{"compound": "(2×1)-reconstructed Ge(100) surface with each dimer atom capped by one H", "system": "surface Ge atom (bonded to H and 2 Ge, and to Mo of the adsorbate; 0.1 Å above the adsorbate-free surface's top heavy atom) beside reacted MoO2Cl2 (inserted into a surface Ge-Ge bond), coverage = 0.78/nm2", "method": "PBEsol ΔSCF on r2SCAN+rVV10 geometries", "remark": "its lab check passed, but had no case like this; a 3p hole stands in for the 3d one; other products may be lower", "core-level Ge 3d5/2 binding energy (from the vacuum level of the adsorbate-free surface, calibrated to one measured line) [eV]": 33.64, "core-level Ge 3d5/2 binding-energy shift (relative to the substrate's own line) [eV]": -0.07}